A neutral In vacancy in orthorhombic ZnInNO (Pca21, no. 29) (32-atom supercell, referenced to the pure elements) was studied in SevenNet-l3i5 (machine-learned potential), where its energy of formation equals 5.90 eV.
Within OFR2, a neutral Te vacancy (site 2 of 4) in monoclinic NbW3Se4Te4 (Pm, no. 6) (24-atom supercell, referenced to the pure elements) (remark: doubtful: it includes the strain energy of another functional's geometry) is found to have an energy of formation of 2.78 eV.
The neutral vanadium self-interstitial in trigonal Ta6NbVC4 (P3m1, no. 156) (48-atom supercell, referenced to the pure elements) was studied in r2SCAN+D3(BJ)-ATM (remark: doubtful: it includes the strain energy of another functional's geometry), where its energy of formation equals 3.30 eV.
Within MS0, a neutral Ir vacancy in tetragonal Ba3Ir4In4 (I-42m, no. 121) (33-atom supercell, referenced to the pure elements) (remark: doubtful: it includes the strain energy of another functional's geometry) is found to have an energy of formation of 0.76 eV.
Within DFT (PBEsol), a neutral Pt vacancy (8-fold site) in tetragonal MgTi2Pt2CuZn2 (P-4m2, no. 115) (32-atom supercell, referenced to the pure elements) is found to have an energy of formation of 3.35 eV.
Within SevenNet-l3i5 (machine-learned potential), neutral antisite Al on the Cu sublattice (next to 3 Ag, 6 Al, 2 Cu and 3 Ni) in rhombohedral NiAgCu4Al2 (R3m, no. 160) (32-atom supercell, referenced to the pure elements) is found to have an energy of formation of -0.59 eV.
Within r2SCAN+rVV10, the neutral Sn self-interstitial in triclinic CdSnSe2 (P-1, no. 2) (24-atom supercell, referenced to the pure elements) (remark: doubtful: it includes the strain energy of another functional's geometry) is found to have an energy of formation of 2.42 eV.
Within hybrid DFT (HSE06), a neutral C vacancy (site 1 of 2) in monoclinic Hf4Ti2Al3C3 (C2/c, no. 15) (24-atom supercell, referenced to the pure elements) (remark: doubtful: it includes the strain energy of another functional's geometry) is found to have an energy of formation of 3.40 eV.
A neutral Ta vacancy (site 1 of 4) in cubic Ta15Ru (Pm-3m, no. 221) (in the ruthenium-rich limit, using a cell of 32 atoms) was studied in PET-OMAD-S (machine-learned potential), where its energy of formation equals 3.19 eV.
Within DFT (PBEsol), a neutral Si vacancy in hexagonal Cu5Si (pentacopper silicide) (P-62m, no. 189) (in the silicon-rich limit, using a cell of 36 atoms) is found to have an energy of formation of 1.72 eV.
Within DFT (r2SCAN), a neutral O vacancy (site 1 of 2) in Cd2OS (Cm) (32-atom cell, from the pure elements) is found to have an energy of formation of 2.96 eV.
Within DFT (r2SCAN), a neutral Nb vacancy (site 4 of 4) in trigonal Nb2MoAlC2 (P3m1, no. 156) (48-atom supercell, referenced to the pure elements) (remark: doubtful: the cells may differ in a second way, such as a distortion that only some of them made, so their differences needn't come from the stated change) is found to have an energy of formation of 5.11 eV.